Calculated properties

a-HfO₂ with F (reconstructed), recoil ejection of F from the surface, kick along the outward normal to the F atom, which has 2 F-Hf bonds to the surface and lies 1.66 Å below the highest atom, 1.19 nm² cell at 0 K by r²SCAN molecular dynamics (remark: not checked against measurements; a learned potential made the glass) → estimated kinetic energy remaining in the outward motion of F once free of the surface, given a recoil of 10.02 eV 0.26 eV, estimated kinetic energy remaining in the outward motion of F once free of the surface, given a recoil of 10.84 eV 1.42 eV
breaking of the Y-O bond by HF(aq) in yttrium silicate modeled as the cluster Y(OH)₂(H₂O)-OSi(OH)₃, 3 further explicit waters, etchant at 1 mol/L, a path on which the metal first binds the new group by LC-ωPBE-D3(BJ)/SMD//B3LYP-D4 (remark: this method missed its lab check; the metal has fewer neighbors than in many solids, so may react far more easily than its film; the metal may hold too few waters; ωB97M-V's barriers on metals are below measured ones; forms with a further bridge, which can be much lower, were left out) → Gibbs energy of activation at 25 °C taken as the largest increase from the reactants or any preceding minimum 32.4 kJ mol⁻¹, log10 of the Eyring rate constant per bond (s⁻¹) at 25 °C and 1 M etchant 7.1